N_O point defect close to the interface of amorphous HfO$_{2}$ on amorphous InGaZn$_{4}$O$_{7}$, z = 6.7 Å into amorphous InGaZn$_{4}$O$_{7}$, with z = 0 at interface 1 / TASK (remark: one site in one model; a metastable level in HSE06; the glass itself may hold the carrier; the same calculation in HSE06 missed its lab check) / trap energy E$_{T}$ − E$_{V}$ for the 0/-1 transition, with respect to the a-InGaZn$_{4}$O$_{7}$ valence band: 0.75 eV
interstitial O near the a-Al$_{2}$O$_{3}$/a-InGaZn$_{4}$O$_{7}$ interface, 0.3 Å into the amorphous Al2O3 from interface 2, bonded to 1 Al + 1 O at charge 0, bonded to 2 Al + 1 Ga at charge -2 / DFT (r2SCAN) (remark: one site in one model; not converged with the cell's size; the same calculation in HSE06 missed its lab check) / trap energy E$_{T}$ − E$_{V}$ for the 0/-2 transition, with respect to the a-InGaZn$_{4}$O$_{7}$ valence band: 0.68 eV